First-principles data

According to r2SCAN, a (110) slab of Fe2Si [P4/mmm, tetragonal] (7.8 Å slab) (remark: doubtful) has a computed E_g of 0.00 eV.
At the r2SCAN level, a Ga substitutional on Zn (Ga(Zn)) in Ta2MoZn [P4/mmm, tetragonal] (1 out of 8) shows a mean density of states in a window of roughly ±0.4 eV centred on E_F of 0.433 states/eV per atom.
According to r2SCAN, a (110) slab of CoNiSi [Pnma, orthorhombic] (4.4 Å slab) has a computed E_g of 0.00 eV.
At the PBEsol level, a neutral Ca vacancy in Ca2Mg2CuP3 [P63/mmc] (48-atom cell, from the pure elements) shows an E_form of 4.48 eV.
At the PBEsol level, Se substituting for Sb in NaHgPbSb [F-43m] (1 in 8) shows a computed ε(lowest unoccupied) − ε(highest occupied) of 0.000 eV.
At the r2SCAN level, O substituting for N (next to 2 Hf and 4 Ti) in HfTi7C2N2 [Pmm2] (1 in 6) shows a ΔE_sub of -1.58 eV.
At the r2SCAN level, Sn2SiGe [P63mc, hexagonal] shows a mixing enthalpy with respect to P63/mmc SnGe and P63/mmc SnSi of 4.791 meV atom⁻¹.
According to rVV10, a Re substitutional on W (Re(W)) (next to 1 S and 5 Se) in TaW3S3Se5 [P1, triclinic] (1 out of 6) has a ΔE_sub of 0.82 eV.